Calculated properties

We ran PBE on Mg3Zn2O5 (R-3m) and found that its hole conductivity effective mass (directional harmonic mean) is 1.112 m_e. We ran PBEsol on β-Si₃N₄ (biaxial ε_∥ = -0.5%, (10-10) plane) and found that its hole conductivity effective mass (directional harmonic mean) is 1.021 m_e, its E_strained − E_unstrained is 0.934 meV/atom and its average in-plane stress (σ_xx + σ_yy)/2 (tensile > 0) is -2.359 GPa. We ran PBEsol on In₄GaScN₆ (#8) and found that its hole conductivity effective mass (directional harmonic mean) is 0.401 m_e. We ran GLLB-SC on ZnAl₂O₄ spinel (#227) ((001) plane strained biaxially by +3%, remaining dimensions unchanged) (remark: doubtful) and found that its hole conductivity effective mass (directional harmonic mean) is 1.018 m_e. When InGaSTe (#31) (+3% [100] uniaxial strain) is calculated with RPBE, the hole conductivity effective mass (directional harmonic mean) is 0.405 m_e. We ran GFN1-xTB (tight binding) on Si₂GeN₄ (#11) (-1% [010] uniaxial strain) and found that its hole conductivity effective mass (directional harmonic mean) is 2.098 m_e, its E_strained − E_unstrained is 1.125 meV/atom and its σ (uniaxial, tension positive) is -3.059 GPa. We ran r²SCAN on Sc₄Al₃N₇ (#166) and found that its hole conductivity effective mass (directional harmonic mean) is 0.460 m_e. We ran PBEsol on TiO₂-B and found that its hole conductivity effective mass (directional harmonic mean) is 3.775 m_e. Experimentally, TiO2 (anatase, I41/amd) has a hole mass of 0.8 m_e (298 K). When α-PbO is calculated with r2SCAN+rVV10, the hole conductivity effective mass (directional harmonic mean) is 2.215 m_e. When GdScO₃ (#156) is calculated with LAK, the hole conductivity effective mass (directional harmonic mean) is 0.975 m_e and the maximum local spin moment is 6.698 Bohr magnetons. We ran PBE on H-LaBO3 (P21/m) (-1% uniaxial strain along [001]) and found that its hole conductivity effective mass (directional harmonic mean) is 1.428 m_e, its E_strained − E_unstrained is 0.386 meV/atom and its σ (uniaxial, tension positive) is -0.729 GPa. We ran PBE on NaSbF4 (R-3m) (remark: doubtful) and found that its hole conductivity effective mass (directional harmonic mean) is 2.829 m_e. We ran r²SCAN on SrS₂ (#139) and found that its hole conductivity effective mass (directional harmonic mean) is 0.891 m_e. We ran SCAN on W₂TeO₉ (#65) (sheared by +3% between the [100] and [001] axes) and found that its hole conductivity effective mass (directional harmonic mean) is 1.769 m_e. When Ge3Si3N8 (P-6) (-2.25% biaxial strain in the (0001) plane) is calculated with AM05, the hole conductivity effective mass (directional harmonic mean) is 1.354 m_e. We ran PBE on Ga₂AlAs₃ (#8) (-0.5% [100] uniaxial strain) and found that its hole conductivity effective mass (directional harmonic mean) is 0.095 m_e, its E_strained − E_unstrained is 0.197 meV/atom and its σ (uniaxial, tension positive) is -0.519 GPa. We ran LDA on Ga₄PAs₂Sb (#25) (remark: doubtful: the gap is so narrow that the bands may be inverted) and found that its hole conductivity effective mass (directional harmonic mean) is 0.062 m_e. When Ca2ZnH6 (I4/mmm) is calculated with PBEsol (remark: doubtful), the hole conductivity effective mass (directional harmonic mean) is 0.289 m_e. When BaSrTi2O6 (P4/mmm) (+3% uniaxial strain along [001]) is calculated with PBE, the hole conductivity effective mass (directional harmonic mean) is 1.188 m_e. When KLaTi₂O₆ (#123) ((001) plane strained biaxially by -2.4%, remaining dimensions unchanged) is calculated with PBE (remark: doubtful), the hole conductivity effective mass (directional harmonic mean) is 1.171 m_e. When Al₄PAs₃ (#160) is calculated with LDA, the hole conductivity effective mass (directional harmonic mean) is 0.279 m_e, the arithmetic mean of the Voigt and Reuss shear moduli is 44.37 GPa, the E_VRH is 111.8 GPa, the single-crystal elastic constant C11 is 145.4 GPa and the single-crystal elastic constant C12 is 48.42 GPa. We ran PBE+U on MgPbO3 (R3c) (remark: doubtful) and found that its hole conductivity effective mass (directional harmonic mean) is 1.956 m_e. When HfSiO₄ (#65) is calculated with PBE, the hole conductivity effective mass (directional harmonic mean) is 1.717 m_e. When TiSiO4 (P21) (on the lattice of GeSiO4) is calculated with PBE, the hole conductivity effective mass (directional harmonic mean) is 2.442 m_e. When Na₂GeO₃ (#36) (under 20 GPa) is calculated with AM05, the hole conductivity effective mass (directional harmonic mean) is 1.100 m_e. We ran PBEsol on InGa2AlSe6 (Cm) (remark: doubtful) and found that its hole conductivity effective mass (directional harmonic mean) is 0.669 m_e. When Sn3GeSi2N8 (Pm) (+2% uniaxial strain along [001], other dimensions held) is calculated with PBEsol+D3 (remark: doubtful), the hole conductivity effective mass (directional harmonic mean) is 2.049 m_e. We ran PBE on PbSi₅N₈ (#166) (remark: doubtful) and found that its hole conductivity effective mass (directional harmonic mean) is 1.006 m_e. When CrO₃ (#40) (+3% [100] uniaxial strain) is calculated with optB88-vdW (remark: doubtful), the hole conductivity effective mass (directional harmonic mean) is 2.133 m_e. We ran PBEsol on Ga₄AlP₃As₂ (#8) and found that its hole conductivity effective mass (directional harmonic mean) is 0.201 m_e. When PbAl2HfO6 (Imm2) (-1% biaxial strain in the (010) plane) is calculated with PBE, the hole conductivity effective mass (directional harmonic mean) is 1.332 m_e, the E_strained − E_unstrained is 2.133 meV/atom and the average in-plane stress (σ_xx + σ_yy)/2 (tensile > 0) is -2.959 GPa. We ran PBEsol on GaAlO₃ (#167) (cell parameters taken from InAlO₃) and found that its hole conductivity effective mass (directional harmonic mean) is 0.623 m_e.